First-principles data

formula, symmetry, system, theory, remark, result
low-cristobalite SiO2 (101) facet terminated by single silanols at 4.9/nm², -, "C atom (in C4H9AlO; bonded to 3 H and C; one of 2 alike) of the adsorbed product of the step O-AlMe(OiPr)* + H → O-AlMe(OCMe2)* + H2 (earlier: AlMe2(OiPr) monomer binds at O-H and loses Me as CH4), adsorbed at a surface density of 0.61 × 10¹⁴ per cm²", HSE06 ΔSCF on r2SCAN+rVV10 geometries, "its lab check passed, but had no case like this; the product may have lower forms", "EB(C 1s) (adsorbate-free surface E_vac = 0, calibrated to one experimental line) 289.98 eV"
hydrogen interstitial close to the amorphous HfO2/amorphous Al2O3 interface, -, "within amorphous HfO2, 2.3 Å off interface 2, attached to 1 O in charge state q = +1, to 2 Hf in charge state q = -1", TASK, "one site in one model; the H stays a proton, with its electrons on the stack's own atoms; its depth differs with its charge; the same calculation in HSE06 missed its lab check", effective correlation energy U_eff at charge state 0 -2.79 eV
"4H-SiC(0001), with one OH on each top Si atom", -, "ordered monolayer of the silanetriol C8H20O3Si (O-H* + R-Si(OH)3 → O-Si(OH)2R* + H2O, R = octyl), 4.88 molecules/nm², 2 per cell", rev-vdW-DF2, on the hexagonally stacked one of this polytype's two terraces; the silanes aren't cross-linked, "number of gauche dihedrals in the tail chains 0 per cell; mean count of surface attachment bonds 1 per molecule; avg. bond length, adsorbate Si to substrate O 1.69 Å"
gas-phase dissociation AsH(vinyl) → AsH + C2H3, -, -, PBE0-D3(BJ)//ωB97X-D3(BJ), not checked against measurements, BDE at 0 K 3.03 eV
"vacancy-compensated Ca-doped HfO2 (monoclinic, P21/c) with 3.12% Ca on cation sites and 1.56% vacancies on O sites", -, "epitaxially strained to the (111) plane of the polar phase at +3% biaxial strain, in its own lowest-energy orientation, single Hf31CaO63 SQS", PBEsol, not checked against measurements, "mean strain-clamped static permittivity, electronic plus ionic 19.3; static relative permittivity perpendicular to the film plane, strain held fixed, long axis inclined about 55° and twofold axis about 55° to the normal, the normal within the obtuse monoclinic angle 19.7; average ion-clamped dielectric constant ε∞ 5.01; lowest eigenvalue of the clamped static dielectric tensor 15.7; second-largest principal static permittivity at constant strain 20.3; greatest principal value of the static relative permittivity tensor at zero strain change 21.7"
wurtzite AlN, P63mc, "W on Al's site, charge +3, no free-carrier scattering, 1e20 defects/cm³, averaged over directions", HSE06 (partly with r2SCAN force constants) + T-matrix and Boltzmann transport, the same calculation in r2SCAN missed its lab check on dopants that give free carriers; the defect's scattering is probably a little low, LTC at 300 K with the defect modelled solely by changes in interatomic force constants 202 W/(m K)
clean ruthenium (0001) surface, -, "tetrakis(dimethylamido)titanium adsorbed on a full inhibitor layer of acetic acid (bound by AcOH → C2H3O2* + ½ H2; 7.6 per nm²), surface cell area 1.57 nm²", transition-state theory on optB88-vdW//r2SCAN+rVV10, not checked against measurements; with estimated vibrations, common logarithm of k_des in s⁻¹ for the molecularly adsorbed species leaving intact at 150 °C 11.2; common logarithm of k_des in s⁻¹ for the molecularly adsorbed species leaving intact at 250 °C 12.7
Al2Sr, "Imma, No. 74", "r²SCAN meta-GGA geometry, axes labelled b, c, a from longest to shortest", LAK + Boltzmann transport with a constant mean free path, the same calculation in r2SCAN missed its lab check; so anisotropic that a polycrystal's value can lie far from the mean, single-band carrier concentration at 295 K from the absolute value of the mean RH 0.717 ×10²² cm⁻³; carrier Hall mobility normalised to a mean free path of 1 nm at 295 K 1.32 cm²/(V s)
gas-phase ion-pair formation e⁻ + Sn(O)Me2 → SnMe2⁺ + O⁻ + e⁻, -, -, PBE0-D3(BJ)//ωB97X-D3(BJ), not checked against measurements, "Eth (thermochemical, 0 K) 9.74 eV"
near-interface oxygen vacancy in a-Al2O3/a-InGaZn4O7, -, "within a-Al2O3, 3.0 Å beyond interface 2, first shell of 3 Al", HISS, one site in one model; one charge is only metastable; includes a wider rearrangement of the stack; not converged with the cell's size; a lower structure may be missing; the same calculation in HSE06 missed its lab check, defect level (+2/+1) above EV of a-InGaZn4O7 4.40 eV; defect level (+2/0) above EV of a-InGaZn4O7 3.80 eV
Pt(111) bearing 0.9 terrace O per nm², -, "etch step *Pt + *O → PtO(g) (the Pt is an adatom, and takes O from the terrace), 1.07 nm² supercell", r2SCAN+rVV10, not checked against measurements; its electronic state is in doubt; the open-shell product is less sure, "energy of reaction with the products at infinite separation 3.98 eV; product desorption energy, starting from its lowest-energy adsorption mode found 4.04 eV"
H-terminated Si0.5Ge0.5(100)-(2×1) (one H per dimer atom) after addition of 2.4 HF per nm², -, "recoil ejection of SiF3 from the surface, SiF3 recoiling as a unit along the outward normal, bound to the surface by 1 Si–Ge bond, its Si initially 1.01 Å below the uppermost atom, 1.22 nm² supercell at 0 K", r2SCAN, -, initial length of the Si–Ge bond to the surface 2.35 Å; mean Si-F bond length within the group (before the kick) 1.59 Å; total Bader charge of the group before recoil -0.06 e